First-principles data

Ti₂N (No. 136), Co in an interstitial position | DFT-r2SCAN | magnetic moment of Co 0.0 μB | relaxation volume 9.3 Å³ | shortest Co-Ti distance 2.15 Å | shortest Co-N distance 2.60 Å
Ti5Si3 (P63/mcm), Co on Ti's site, the lowest of the inequivalent sites | PBEsol on r2SCAN geometries | magnetic moment of Co 0.0 μB
Ti2AlC (P63/mmc), Co migration by the interstitial mechanism | RPBE on r2SCAN geometries | magnetic moment of Co (in the lowest state) 0.44 μB
Rh (No. 225), substitutional Co solute on the Rh site at a coherent (111) twin boundary | DFT-r2SCAN | magnetic moment of Co (on the site nearest the fault plane) 2.19 μB | magnetic moment of Co (far from the fault) 2.14 μB